CaLa3Fe4O12 (Pm, No. 6) by r2SCAN → average DOS within approximately ±0.4 eV of the Fermi level 0.225 states/eV per atom, spin polarisation in the vicinity of the Fermi level 0.61 %, max. atomic spin moment ms 3.829 μB
Ru2CuZn9 (P4/mmm, No. 123) by v2-sregTM → average DOS within approximately ±0.4 eV of the Fermi level 0.409 states/eV per atom